First-principles data

gas-phase reaction CH3CH2NCH2 → C2H5 + CH2N by a collision-limit estimate on ωB97M-V//PBE0-D3(BJ) with Lindemann falloff (remark: not checked against measurements) -> common logarithm of an upper bound to k in s⁻¹ at 300 °C, N₂ bath gas at 100 Pa -8.7
the gas-phase reaction IrCl3 → IrCl2 + Cl by a collision-limit estimate on r²SCAN-D4//PBE0-D3(BJ) with Lindemann falloff (remark: not checked against measurements; spin-orbit coupling is treated only roughly) -> common logarithm of an upper bound to k in s⁻¹ at 300 °C, N₂ bath gas at 100 Pa -11.1